With DFT-PBEsol, we obtain for the band of the Ge-H stretch of GeH3 bonded to Ge (one mode per cell) at the reacting site before the step GeH3* → GeH* + H2(g) (at two bonded surface atoms (Ge-GeH3 and Ge-H)) on H-terminated Si(110) (apart from the reaction site) (in-plane cell area of 1.3 nm²) an average length of the stretching bonds of 1.533 Å.
With HSE06-D3(BJ)//r2SCAN+rVV10, we obtain for the etch step (*O)2Si(CH3)2 + HF(g) + NH3(g) → (*O)2SiF(CH3) + CH4(g) + NH3(g) (HF replacing CH3, with NH3 as the proton's relay) on non-crystalline SiO₂ carrying 4.1 Si-CH₃ moieties per nm² (1.45 nm² slab cell, reaction at the Si with starting bonds of 1.64 and 1.65 Å to O and 1.84 and 1.85 Å to C, of which the 1.84 Å one is cleaved) (remark: r2SCAN+rVV10 missed its lab check on barriers; a higher saddle may lie on the way; may include the release of crowding strain; one patch of a glass that a learned potential made; one site of one small amorphous model) a reaction barrier measured from the adsorbed initial state of 1.59 eV, a relative TS energy (separated reactants = 0) of 0.52 eV and an activation energy of the reverse reaction starting from the adsorbed products of 2.78 eV.